Calculated properties

Formula & Space group & expt. & Functional & Calculated band gap [eV] \\
\hline
HfTiO$_{4}$ & I4$_{1}$md, No. 109 & HfTiO4 (orthorhombic, Pbcn): optical gap = 3.42 eV (film, as deposited, indirect allowed transition, XPS Hf:Ti 0.48:0.52, optical absorption) & hybrid DFT (HSE06) & 3.96 \\